Compound	Space group	Case	lab value	Theory	Result
4H-Ag	P63/mmc	Pd substituting for Ag (site 1 of 2), 1 in 36	-	DFT (LDA)	lattice constant a 2.835 Å; lattice constant c 9.195 Å; mean distance from the doped site to its 12 nearest neighbours 2.816 Å; change in volume per atom -0.455 %
TiHfCN	P4/mmm, #123	(110) face, 8.9 Å thick film	-	DFT-PBE	surface energy 1.43 J/m2
NbMoSe₄	P6̄m2, #187	tungsten replacing molybdenum, 1-in-4 replacement	-	r²SCAN+D3(BJ)	density of states within about 0.4 eV of the Fermi level 0.375 states/eV per atom
corundum-type In₂O₃	R3̄c, #167	(0001) face, 9.8 Å thick film	In2O3 (Ia-3): ionisation energy 8.15 eV	DFT-PBE	ionization energy 6.38 eV